Computed values

1. 3C-SiC: r2SCAN (remark: doubtful: it includes the strain energy of another functional's geometry) energy relative to the P63mc phase 0.21 meV per atom
2. zinc-blende ZnS (F-43m): MACE-MPA-0 (machine-learned potential) energy relative to the P63mc phase -3.07 meV per atom
3. zincblende WN: r2SCAN (remark: doubtful: it includes the strain energy of another functional's geometry) energy relative to the P63mc phase 445.7 meV per atom
4. WC-type MoN: rSCAN (remark: doubtful: it includes the strain energy of another functional's geometry) energy relative to the P63mc phase 102.0 meV per atom